Simulation summary

compound & system & functional & remark & ²⁹Si Fermi contact term [MHz] & axial component b of the ²⁹Si hyperfine tensor (A∥ = a + 2b) [MHz] \\
\hline
Si & Al_Si-In_Si complex, charge -1, spin 1/2, about C3v symmetry, nucleus: Si with 4 Si at 2.35 to 2.36 Å, 5.81 Å from the atom with the most spin, mean of 3 alike & DD-PBE0 on HSE06 geometries & the isotropic part lacks core polarization & -8.83 & -1.63 \\
3C-SiC & F_C, 3C polytype, charge +2, spin 1/2, about C3v symmetry, nucleus: Si with 1 F at 1.82 Å and 3 C at 1.83 Å, 3.54 Å from the atom with the most spin & HSE06 hybrid DFT & probably depends on the cell's size; the isotropic part lacks core polarization & -7.13 & -5.42 \\
alpha-quartz SiO2 & V_O-V_O complex, charge -1, spin 1/2, about C2 symmetry, nucleus: Si with 2 O at 1.68 Å and 2 Si at 2.53 Å, with the most spin & PBEsol on HSE06 geometries & the isotropic part lacks core polarization & -565 & -27.0 \\